Calculated properties

RuIr (R-3m), (11-20) surface, 6.7 Å film by PBEsol => surface formation energy 3.40 J m-2
ZnO (P42/mnm), (100) surface, 11.1 Å film by LDA => E_vac − E_CBM 4.92 eV; vs experimental value: ZnO (phase not stated): electron affinity 4.1 eV (from conduction band level)
Ag7CuO4 (R-3m, rhombohedral), neutral silver vacancy (VAg) (site 2 of 3), 24-atom cell by PBE => average outward displacement of the defect's nearest neighbors 0.191 angstrom, maximum host-atom displacement 0.191 angstrom
PdS2 (palladium disulfide), neutral palladium vacancy (VPd) in a sheet, 24-atom cell, S-rich by MACE-MPA-0 (machine-learned potential) => defect formation enthalpy ΔHf 1.16 eV
L10 NiFe (P4/mmm), (110) surface, 8.7 Å film by PBEsol => WF 4.71 eV
Cd (cadmium) (Fm-3m, cubic), (111) slab, 12.6 Å film by PW91 (remark: doubtful: it includes the strain energy of another functional's geometry) => surface formation energy 0.18 J m-2; vs experimental value: Cd (phase not stated): mean surface energy 0.67 J/m² (573 K)
TiWO4 (Pmn21, orthorhombic), (100) slab, 8.5 Å film by PBEsol => WF 3.47 eV
TiSnSe4 (P2/m), sheet, 2 layers by PBE => WF 5.69 eV